First-principles data

AuCo2NiSn4 (space group P2/m) by PET-OMat-S (machine-learned potential) → Hill shear modulus 38.01 GPa, Hill-averaged Young's modulus 101.6 GPa, highest Γ-point phonon frequency of the simulation cell 241.3 cm^-1, alloy formation enthalpy from the P2/m parent compounds AuNi3Sn4 and AuCo3Sn4 2.827 meV/atom, Poisson's ratio (Voigt–Reuss–Hill average) 0.337, longitudinal sound velocity vl (polycrystalline) 4.044 km s⁻¹
W4Mo3N7 (space group P-6m2) by MACE-MPA-0 (machine-learned potential) → Hill shear modulus 207.4 GPa, Hill-averaged Young's modulus 539.5 GPa, elastic constant C11 717.8 GPa, elastic constant C12 356.7 GPa, elastic constant C13 248.1 GPa, elastic constant C33 927.2 GPa
Lu2TaNbO8 (space group P2) by MACE-MPA-0 (machine-learned potential) → Hill shear modulus 52.48 GPa, Hill-averaged Young's modulus 137.5 GPa, highest Γ-point phonon frequency of the simulation cell 779.2 cm^-1, Poisson's ratio (Voigt–Reuss–Hill average) 0.310, longitudinal sound velocity vl (polycrystalline) 4.818 km s⁻¹, aggregate shear-wave velocity VS 2.527 km s⁻¹
ScIn3Ga4N8 (space group P1) by PET-MAD-S 1.6 (machine-learned potential) → Hill shear modulus 72.46 GPa, Hill-averaged Young's modulus 188.8 GPa, highest Γ-point phonon frequency of the simulation cell 661.0 cm^-1, alloy formation enthalpy from the Cm parent compounds InGaN2 and ScGaN2 10.12 meV/atom, Poisson's ratio (Voigt–Reuss–Hill average) 0.302, longitudinal sound velocity vl (polycrystalline) 6.470 km s⁻¹